Simulation summary

Q: What does rev-vdW-DF2//r²SCAN+rVV10 give for the etch step CCl4(g) → CCl3 (on 1 Ga and 1 O) + Cl (on 2 Zn) (CCl4 breaking its C-Cl bond) on bare amorphous InGaZnO4 (1.16 nm² cell) (remark: not checked against measurements; one patch of a glass that a learned potential made)?
A: The adsorption energy of the unreacted molecule (negative = exothermic) is -0.79 eV and the reaction energy ΔE<sub>r</sub> from the isolated reactants to the product is -2.60 eV.

Q: What does binary-encounter-Bethe (BEB) theory on Hartree-Fock orbitals with an ωB97M-V threshold give for gaseous Pd(PF3)3 (name: tris(trifluorophosphine)palladium) (remark: not checked against measurements; Hartree-Fock's electronic state may differ from DFT's)?
A: The total electron ionization cross section at 10 eV is 0.0699 Å², the total electron ionization cross section at 12 eV is 0.493 Å², the total electron ionization cross section at 15 eV is 1.41 Å², the total electron ionization cross section at 20 eV is 3.34 Å², the total electron ionization cross section at 30 eV is 8.98 Å² and the total electron ionization cross section at 50 eV is 15.5 Å².